Simulation summary

Crystal & Space group & System & Functional & Remark & low-frequency dielectric constant & experiment \\
\hline
β-cristobalite silica & #122 & at a pressure of 7.5 GPa & DFT-PBE & - & 4.3 & SiO2 (amorphous) at ambient pressure: static permittivity 3.75 (300 K) \\
w-BN & P63mc & - & DFT-PBEsol & - & 6.8 & BN (phase not stated): static permittivity 7.1 \\
ordered Sc₀.₅Al₀.₅N & #33 & -2.25% (100) biaxial strain, out-of-plane dimension fixed & DFT-PBEsol & - & 13.4 & - \\
NaScO₂ & #141 & - & DFT-PBEsol & doubtful & 42.0 & - \\
WMoS4 & P-6m2 & +2.25% biaxial strain in the (0001) plane & PBE+D3(BJ) & - & 12.6 & - \\
NaBiZr₂O₆ & #146 & (101̄0) biaxial strain, ε = -2% & DFT-r2SCAN & - & 32.3 & - \\
YLuAl₂O₆ & #164 & - & DFT-PBEsol & - & 15.7 & - \\
KLaNBr & #160 & (112̄0) biaxial strain, ε = +1.6% & DFT-PBEsol & - & 13.7 & - \\